Calculated properties

CaPtGaAl2 (space group #107) by r²SCAN => Drude plasma energy ħΩ_p 5.73 eV, rms band velocity at the Fermi level 7.98 ×10⁵ m/s, ρ0 × λ 12.6 ×10⁻¹⁶ Ω m², smallest principal plasma frequency 5.65 eV, highest plasma frequency ωp in any direction 5.90 eV, ρ × λ (best axis) 12.4 ×10⁻¹⁶ Ω m²
VRhGe (space group #129) by r²SCAN => Drude plasma energy ħΩ_p 1.80 eV, rms band velocity at the Fermi level 2.44 ×10⁵ m/s, ρ0 × λ 41.9 ×10⁻¹⁶ Ω m², smallest principal plasma frequency 1.67 eV, highest plasma frequency ωp in any direction 1.86 eV, ρ × λ (best axis) 36.2 ×10⁻¹⁶ Ω m²